Computed values

At the HSE06 hybrid DFT level, the (100) surface of ScBiO3 [Pnma] (8.8 Å film) shows a surface energy of 0.87 J m-2.

At the DD-r²SCANH level, Bi substituting for Te in SrTeO3 [P21/c] (1 in 8) shows a calculated max. energy gap near EF of 3.253 eV, a calculated E_gap (HOMO-LUMO) of 3.007 eV, a total spin moment ms of the cell of 1 μB and a highest spin magnetic moment among all atomic sites of 0.294 μB.

According to GGA-PBEsol, Sn_Al (7-fold site) in Al7Ag2Mg3 [R-3m] (1 in 28) has a ΔE_sub of 0.35 eV.

According to GGA-PBEsol, Si_Ge in Ti5Ge3 [P63/mcm] (1 in 12) has a mean density of states in a window of roughly ±0.4 eV centred on EF of 0.736 states/eV per atom.

According to GGA-PBEsol, V_Ag^{0} (site 5 of 5) in SnInAg14 [P4/mmm] (32-atom cell, from the pure elements) has a formation energy E_f of 0.76 eV.

According to r²SCAN+SOC, Cu3AsSe4 [I-42m] has a mean density of states in a window of roughly ±0.4 eV centred on EF of 0.344 states/eV per atom.

At the HSE06 hybrid DFT level, V_Si^{0} (site 8 of 8) in SnSi8C [P1] (30-atom cell) shows a calculated E_gap (HOMO-LUMO) of 0.000 eV.

According to DFT-LDA, Sn substituting for Al (site 1 of 3) in GaAl3N2As2 [Pm] (1 in 12) has a mean density of states in a window of roughly ±0.4 eV centred on EF of 0.109 states/eV per atom.

According to HSE06 hybrid DFT, the (010) surface of VMgO3 [Cmcm] (20.3 Å film) has a surface energy of 0.81 J m-2.

At the r2SCAN meta-GGA level, Hg3BeS4 [Cm] shows a calculated max. energy gap near EF of 0.544 eV and a calculated E_gap (HOMO-LUMO) of 0.544 eV.

According to r²SCAN+D3(BJ)-ATM, As_O (site 3 of 4) in Bi2SrO4 [C2/m] (1 in 16) has a total spin moment ms of the cell of 1 μB and a highest spin magnetic moment among all atomic sites of 0.460 μB.

According to GGA-PBEsol, a neutral O interstitial in Cs2KCdF6 [C2/m] (30-atom cell) has a mean density of states in a window of roughly ±0.4 eV centred on EF of 0.611 states/eV per atom.

According to PET-OMAD-S (machine-learned potential), Nb7Hf2C6 [P1] has a shear sound speed (polycrystalline) of 3.218 km s⁻¹ and a θD from elastic constants of 454.0 K.

According to HISS+SOC, the (100) surface of BiAgBa [P4/nmm] (10.0 Å film) (remark: doubtful: the gap is so narrow that the bands may be crossed or inverted) has a calculated energy band gap of 0.10 eV.

According to GGA-PBEsol, V_Zn^{0} in Zn2AgLa [Fm-3m] (32-atom cell, from the pure elements) (remark: doubtful) has a formation energy E_f of 0.64 eV.

According to r2SCAN meta-GGA, In2Ni9La [P4/mbm] has a net magnetization of 0.27 Bohr magnetons per atom.

According to GGA-PBEsol, CdLi2SiTe3Se [Cm] (remark: doubtful) has a hole conductivity effective mass (directional harmonic mean) of 0.770 m_0.

According to GGA-PBEsol, the (110) surface of Ga4Mn5V [P4/mmm] (4.0 Å film) (remark: doubtful) has a vacuum work function of 4.67 eV.

At the r2SCAN meta-GGA level, the (010) surface of CoCuInBi [Pmc21] (5.5 Å film) shows a net magnetization of 0.26 Bohr magnetons per atom.

According to PET-OMat-S (machine-learned potential), a neutral Ni-on-Zr antisite in Zr3PdNiCuAl3 [P-6] (27-atom cell, from the pure elements) has a formation energy E_f of 1.64 eV.

At the r2SCAN meta-GGA level, the (101) surface of In4Rh5Nb [P4/mmm] (11.9 Å film) shows a calculated energy band gap of 0.00 eV.

At the HSE06 hybrid DFT level, a slab model of the (10-11) surface of Pt2B (about 10 Å thick) shows a mean density of states in a window of roughly ±0.2 eV centred on EF of 0.246 states/eV per atom.

At the r2SCAN meta-GGA level, a neutral Mg interstitial in LiMgBN2 [I-4m2] (45-atom cell, from the pure elements) shows a formation energy E_f of 2.74 eV.

According to r2SCAN meta-GGA, F_N (site 1 of 2) in Ti4CN3 [Cmmm] (8.33% F) has a mean density of states in a window of roughly ±0.4 eV centred on EF of 0.375 states/eV per atom.